1. (112̄0) trigonal InGaSb₂ surface (P3m1, no. 156), 6.7 Å thick: PBE calculated band gap 0.49 eV; vs expt.: bulk Ga0.5In0.5Sb (alloy, F-43m): band gap 0.43 eV
2. germanium diselenide, nanosheet: LDA electron affinity 4.07 eV
3. tetragonal BiOBr (P4/nmm), sheet, 1 layer: r2SCAN electron affinity 4.70 eV
4. (100) rutile titanium dioxide surface, 9.2 Å thick: r2SCAN electron affinity 5.31 eV; vs expt.: TiO2 (rutile, P42/mnm): electron affinity 3.9 eV (approximate)